Computed values

[r2SCAN+rVV10] Cl5 Tl3 V1 (space group P63/mcm): formation energy from the elements = -1.4 eV/atom
[r2SCAN+rVV10] Ag3 F6 Na3 O6 W2 (space group R-3): formation energy from the elements = -2.2 eV/atom
[DFT (PBE)] As1 O3 Sb1 (space group F-43m): formation energy from the elements = -1.2 eV/atom
[r2SCAN meta-GGA] Sc(HF2)F2 (space group R3): formation energy from the elements = -3.4 eV/atom